Simulation summary

CsK2Ag2Cl7 (I4/mmm) / r2SCAN+rVV10 / ε1 at 633 nm: 0.06 / imaginary part of the dielectric function at 633 nm: 0.67
Al4Ir3La2Pd (P-4m2) / r2SCAN / atomic volume: 19 Å³/atom